Computed values

Calculations on Cs3Sc2AlSb3H3 (No. 146) with PET-MAD-S 1.6+D3(BJ) (machine-learned potential) yield an elastic constant C44 of 14.37 GPa, a Poisson's ratio (Hill average) of 0.259, a longitudinal speed of sound in a polycrystal of 3.332 km/s, a transverse speed of sound in a polycrystal of 1.901 km/s and an elastic Debye temperature of 200.4 K.
Calculations on Au2In2BiSb (No. 115) (+3% equibiaxial strain in (001)) with WC yield a density of states within about 0.2 eV of the Fermi level of 0.383 states/eV per atom.
Calculations on CsCoS2 (No. 71) (-2.4% [001] uniaxial strain) with GGA-PBEsol yield a volume of 25 Å³/atom.
Calculations on Nb2S3Se (Pm) with r²SCAN+rVV10 yield a formation energy of -1.2 eV/atom.
Calculations on FrMgI3 (No. 194) with B3PW91 yield a volume of 44 Å³/atom.
Calculations on HfTi4NbN6 (No. 123) with PET-OMAD-S (machine-learned potential) yield a formation energy of -1.8 eV/atom.
Calculations on CdMg3ZnS2Te3 (Cm) with r²SCAN (remark: without LO-TO splitting) yield a highest zone-center phonon frequency of 346 cm-1.
With r²SCAN+rVV10, we obtain for KAuO2 (C2/m) a formation energy of -1.0 eV/atom.
Calculations on Ba4O3 (P-43m) (+2.4% biaxial strain in the (111) plane) with MACE-MPA-0 (machine-learned potential) yield an energy relative to the unstrained cell of 4.640 meV/atom and a mean in-plane stress, positive in tension of 0.889 GPa.
With LAK, we obtain for ScGe2NbO6 (No. 38) (remark: doubtful: it includes the strain energy of another functional's geometry) a formation energy of -2.4 eV/atom.
Calculations on CdPbBr6 (No. 148) with GGA-PBEsol yield a computed smallest direct gap of 0.235 eV.
With HSE, we obtain for CsRbCdZn2O4 (No. 8) a mean distance from Rb to its 14 nearest neighbours of 3.282 Å and a mean distance from Cs to its 14 nearest neighbours of 3.308 Å.